Relaxed structures from a DFT study of the gas-phase ligand exchange MgCp2 + AlCl3 → MgCpCl + AlCpCl2

They can include metastable forms and fragments. Learned potentials proposed many of the starting structures.

A free molecule (10 C, 10 H and 1 Mg atoms, singlet), relaxed in ωB97X-D3(BJ):
21
pbc="F F F"
Mg 0 0 -0.001
C 1.51 1.611 0.714
H 1.58 1.918 1.759
C 2.249 0.562 0.101
H 2.986 -0.075 0.592
C 1.877 0.506 -1.27
H 2.276 -0.184 -2.015
C 0.907 1.519 -1.504
H 0.431 1.743 -2.46
C 0.68 2.202 -0.277
H 0.002 3.044 -0.128
C -1.482 -1.642 -0.706
H -1.525 -1.977 -1.744
C -0.67 -2.2 0.319
H 0.018 -3.039 0.207
C -0.929 -1.486 1.522
H -0.473 -1.681 2.494
C -1.901 -0.488 1.239
H -2.323 0.218 1.957
C -2.242 -0.584 -0.138
H -2.973 0.035 -0.662

A free molecule (5 C, 1 Cl, 5 H and 1 Mg atoms, singlet), relaxed in ωB97X-D3(BJ):
12
pbc="F F F"
Mg 0.64 -1.219 0.452
C -0.517 -0.125 -1.196
H -0.796 -0.593 -2.141
C 0.682 0.599 -0.943
H 1.483 0.783 -1.66
C 0.635 1.073 0.399
H 1.394 1.683 0.891
C -0.593 0.641 0.975
H -0.94 0.862 1.986
C -1.305 -0.099 -0.01
H -2.293 -0.545 0.112
Cl 1.609 -3.058 1.134

The products' complex (1 Al, 10 C, 3 Cl, 10 H and 1 Mg atoms, singlet), relaxed in ωB97X-D3(BJ):
25
pbc="F F F"
Mg 0.753 -0.835 0.863
C 1.04 -1.753 2.972
H 0.359 -1.535 3.795
C 2.222 -1.031 2.65
H 2.601 -0.154 3.178
C 2.823 -1.649 1.521
H 3.747 -1.336 1.034
C 2.016 -2.761 1.148
H 2.212 -3.447 0.323
C 0.917 -2.826 2.046
H 0.119 -3.569 2.029
C -2.787 1.692 -1.431
H -3.669 1.405 -0.859
C -2.259 0.994 -2.558
H -2.674 0.091 -3.004
C -1.077 1.663 -2.969
H -0.415 1.351 -3.776
C -0.851 2.75 -2.082
H -0.001 3.432 -2.104
C -1.921 2.774 -1.14
H -2.021 3.467 -0.305
Al -0.786 0.878 -0.909
Cl 0.257 1.597 0.952
Cl -1.632 -0.905 0.173
Cl 1.027 -0.293 -1.546

An intermediate (1 Al, 10 C, 3 Cl, 10 H and 1 Mg atoms, singlet), relaxed in ωB97X-D3(BJ):
25
pbc="F F F"
Mg 0.841 0.339 -0.03
C 1.772 2.441 -0.341
H 1.978 3.106 0.499
C 2.667 1.484 -0.887
H 3.681 1.283 -0.54
C 2.013 0.84 -1.973
H 2.442 0.066 -2.612
C 0.714 1.401 -2.098
H -0.03 1.133 -2.851
C 0.562 2.388 -1.085
H -0.316 3.016 -0.924
C -1.05 -1.254 -0.425
H -0.407 -1.469 -1.284
C -1.276 -2.173 0.699
H -1.164 -3.259 0.569
C -2.395 -1.602 1.441
H -2.838 -2.047 2.335
C -2.731 -0.391 0.879
H -3.475 0.31 1.26
C -1.918 -0.181 -0.286
H -1.984 0.679 -0.956
Al 0.245 -1.761 1.95
Cl 0.26 0.396 2.351
Cl 2.02 -1.785 0.652
Cl 0.39 -2.961 3.658

The reactants' complex (1 Al, 10 C, 3 Cl, 10 H and 1 Mg atoms, singlet), relaxed in ωB97X-D3(BJ):
25
pbc="F F F"
Mg 0.304 0.606 -0.454
C 1.527 2.334 0.422
H 1.518 2.589 1.483
C 2.428 1.432 -0.214
H 3.229 0.875 0.274
C 2.122 1.413 -1.603
H 2.647 0.837 -2.367
C 1.032 2.301 -1.826
H 0.577 2.527 -2.792
C 0.666 2.871 -0.575
H -0.12 3.609 -0.412
C -0.914 -1.254 -1.18
H -0.952 -1.592 -2.216
C -0.019 -1.707 -0.202
H 0.785 -2.43 -0.337
C -0.385 -1.092 1.052
H 0.243 -1.062 1.949
C -1.508 -0.222 0.79
H -2.029 0.375 1.538
C -1.833 -0.337 -0.568
H -2.682 0.134 -1.063
Al -1.502 -2.774 1.896
Cl -2.2 -1.907 3.695
Cl -2.996 -3.357 0.533
Cl 0.062 -4.171 2.18
